Calculated properties

tetragonal Cu₃Ti₂ in P4/nmm, tetragonal, +1.12% shear, axes [100] and [001] by HSE06 hybrid DFT => magnetization M 0.10 μB/atom
tetragonal Al₄NbRu₅ in P4/mmm, tetragonal, external pressure of 6 GPa by MS-B86bl => mean density of states in a window of roughly ±0.2 eV centred on EF 0.589 states/eV per atom